{"formula": "Al2As5Ga4P", "sg": "Cm, #8", "xc": "r²SCAN", "mean distance from P to its 4 nearest neighbours [Å]": 2.388, "mean distance from As to its 4 nearest neighbours [Å]": 2.451}